{"compound": "bare Ag(111) surface", "system": "ordered monolayer of the phosphonic acid C8H19O3P (R-PO(OH)2 → RPO3* + H2, R = octyl)", "method": "optB88-vdW on rev-vdW-DF2 geometries", "remark": "not checked against measurements; a small difference, which magnifies errors", "reaction energy per added molecule (on going from 3.47 to 3.97 per nm², negative if favourable) [eV]": 0.8, "reaction energy per added molecule (on going from 3.97 to 4.63 per nm², negative if favourable) [eV]": -0.2}
{"compound": "bare tetragonal SrTiO3(001), SrO-ended", "system": "ordered monolayer of the alcohol C18H38O (R-OH → RO* + H*, R = octadecyl, H* on a surface anion)", "method": "r2SCAN+rVV10 on rev-vdW-DF2 geometries", "remark": "not checked against measurements; a small difference, which magnifies errors", "reaction energy per added molecule (on going from 3.30 to 4.95 per nm², negative if favourable) [eV]": -2.7}
{"compound": "unpassivated (110) face of rutile-structured TiO₂", "system": "ordered monolayer of the sulfonic acid C6H6O3S (R-SO3H → RSO3* + H*, R = phenyl, H* on a surface anion)", "method": "BEEF-vdW on rev-vdW-DF2 geometries", "remark": "not checked against measurements; sensitive to the slab's thickness; a small difference, which magnifies errors; at one density or more, not every molecule is bonded to the surface; at one density or more, protons moved, so the layer isn't quite the equation's product", "reaction energy per added molecule (on going from 3.49 to 5.23 per nm², negative if favourable) [eV]": -0.8}